Computed values

* Mn(ClO4)2 (space group #148): r2SCAN+U site magnetic moment (max.) 4.30 μ_B, Js 0.00 T, energy by which FM order is favored over the best competing order -1 meV per magnetic atom
* Cs2AgF6 (space group #139), non-spin-polarized: r2SCAN+rVV10 density ρ 4.60 g/cm3, E_coh 3.16 eV/atom, total density of states (TDOS) at EF 1.057 per eV per atom
* Be2CrF6 (space group C2/m): r2SCAN+U theoretical smallest direct band-gap energy Eg,dir 3.41 eV
* lutetium iron garnet (Lu3Fe5O12): the learned potential PET-OMATPES, at its own relaxed structure and not DFT's mean atomic volume of the MLFF-optimized structure 11.38 Å3/atom, formation energy ΔEf with structures relaxed and evaluated by a machine-learned interatomic potential -2.487 eV/atom, formation energy with respect to competing phases, with relaxations and energies from the same ML interatomic potential 1 meV atom⁻¹
* BiCl2F (space group Pnma): r2SCAN+D4 theoretical VBM–CBM gap 3.5 eV
* Pb2ZnTeO6 (space group #148): r2SCANh formation energy per atom -1.3 eV/atom
* NaSr2LaTe4 (space group #10): r2SCAN total magnetic moment per atom 0.0 μB per atom
* CsCrF4 (space group #2): r2SCAN+U density ρ 4.05 g/cm3, ΔE vs. competing phases 9 meV atom⁻¹
* Cs3EuAlTe4 (space group #5): PBE density ρ 3.87 g/cm3, E_coh 2.94 eV/atom
* RbMo3As3 (space group #176): r2SCAN volume 25 Å3/atom
* ScZr2CS2 (space group #186): PBEsol density ρ 5.35 g/cm3, total density of states (TDOS) at EF 0.35 per eV per atom
* FeCoAs (space group #129): r2SCAN total magnetic moment per atom 1.5 μB per atom
* Fe5O8 (space group #2): r2SCAN theoretical VBM–CBM gap 0.2 eV
* CaIr2Be2 (space group I4/mmm): r2SCAN volume 16 Å3/atom
* K3AuHg2Pb2 (space group #12): HSE06 theoretical VBM–CBM gap 0.1 eV
* BeCN2 (space group #62): r2SCAN volume 9 Å3/atom